DFT results

When the reaction MoBr* → Mo* + Br* on Mo/Si-terminated tetragonal MoSi2(110) is calculated with rev-vdW-DF2 (remark: the saddle has no imaginary mode on a rigid slab), the Mo-Br distance in the transition state (breaking bond) is 4.88 Å, the net Bader charge on the adsorbate in the transition state is -0.51 e and the zero-point correction to the forward barrier is -0.01 eV.